First-principles data

Within SevenNet-l3i5 (machine-learned potential), CoNiB2 (Pmc21) is found to have a volume of 8 Å³/atom. Within GGA-PBEsol, tetragonal MgLi₂TiS₄ (I4̄2m) is found to have an elastic Debye temperature of 299.6 K. rhombohedral Cd₃SnSeTe₃ (R3m) (lattice fixed to that of Mg₃SnSeTe₃) was studied in HSE, where its density of states within about 0.2 eV of the Fermi level equals 0.119 states/eV per atom. triclinic C₇H₅NO₅ (P1̄) (-1.6% equibiaxial strain in (100)) was studied in rVV10, where its energy relative to the unstrained cell equals 0.435 meV/atom and its mean in-plane stress, positive in tension equals -0.455 GPa. trigonal Ba₃Mg₂Cu₂As₄ (P3̄m1) was studied in PBE0, where its calculated band gap equals 1.5 eV. Rh3GaC (Pm-3m) was studied in SOGGA, where its shear modulus (Hill average) equals 91.10 GPa, its Young's modulus (Hill average) equals 244.5 GPa, its elastic constant C11 equals 431.2 GPa, its elastic constant C12 equals 170.7 GPa, its elastic constant C44 equals 71.49 GPa and its Poisson's ratio (Hill average) equals 0.342. CrPt3As2 (Ibam) was studied in GGA-PBEsol (remark: not the ground state; without LO-TO splitting), where its highest zone-center phonon equals 320 cm-1. Within r²SCAN, monoclinic Pt₁₀CuNi (P2/m) is found to have a spin polarisation near the Fermi level of -4.91 %. Within GGA-PBEsol, orthorhombic V₆WPd (Cmmm) is found to have a density of states within about 0.4 eV of the Fermi level of 0.887 states/eV per atom and an energy relative to the I4/mmm order of -25.57 meV/atom. Within r²SCAN, rhombohedral In₂Al₅P₆As (R3m) (+0.75% equibiaxial strain in (112̄0)) (remark: doubtful) is found to have an electron effective mass of 0.35 m_e. orthorhombic NbSe (Cmcm) was studied in r²SCAN, where its bulk modulus equals 156 GPa. Within HSE06+D3, monoclinic Hf₂TiS₄Se₂ (Cm) ((001) biaxial strain, ε∥ = +1%, ε⊥ = 0) is found to have a calculated band gap of 1.1 eV.